{"compound": "LaSn2 (100) surface", "space_group": "Cmmm", "system": "t_film = 4.5 Å", "method": "DFT (PBEsol)", "avg. NN distance r_NN [Å]": 3.085, "geometric slab thickness excluding atomic radii [Å]": 3.325, "smallest interatomic separation [Å]": 2.963}
{"compound": "Pb2TeS", "space_group": "P4/mmm", "method": "DFT (r2SCAN)", "bulk modulus [GPa]": 50}
{"compound": "Si2N2O (010) surface", "space_group": "Cmc21", "system": "t_film = 8.3 Å", "method": "PBE0@PBE", "electron affinity [eV]": 2.66}
{"compound": "RbMnTe2 (100) surface", "space_group": "I-4m2", "system": "t_film = 4.3 Å", "method": "DFT (PBEsol)", "surface formation energy [J/m²]": 0.36}